Calculated properties

orthorhombic Ba3Ag (space group Cmcm) | r2SCAN | formation energy -0.12 eV/atom
monoclinic Cs2TlPaBr8 (space group P2/m) | r²SCAN+rVV10 | formation energy -1.56 eV/atom